DFT results

| Formula | Space group | Method | Volume [Å³ per atom] |
|---|---|---|---|
| hexagonal Hf5 Pt3 | No. 193 | r2SCAN meta-GGA | 19.3 |
| MgHfSn | P63/mmc | r2SCAN meta-GGA | 21.1 |